First-principles data

## InGaZnO4 with an amorphous structure, O atom (bonded to 1 In and 2 Ga; 2.55 Å from the defect) at interstitial H (charge -1; as H on metal; nearest metals Ga at 1.6 Å, Zn at 1.8 Å, Ga at 2.9 Å, In at 3.0 Å and Ga at 3.2 Å)
HSE06 on r2SCAN geometries results
remark: such values missed their lab check; a learned potential made the glass; usually not the lowest form at this charge
¹⁷O quadrupolar coupling constant C_Q: 5.77 MHz

## methylated amorphous SiO2 (a model of SiOCH), with 2.8 Si-CH3 and 1.4 OH per nm², reaction OH* + PhSH → SPh* + H2O (PhSH = benzenethiol), 1.45 nm² cell
optB88-vdW//r2SCAN+rVV10 results
remark: not checked against measurements; one patch of a glass that a learned potential made; the slab may have a lower form
reaction energy with the products still adsorbed, referenced to the separated reactants: 0.01 eV
reaction energy including product desorption, relative to the separated reactants: 0.40 eV
overall energy change from isolated reactants to isolated products (with annealing of the surface): 0.17 eV
by-product desorption energy: 0.39 eV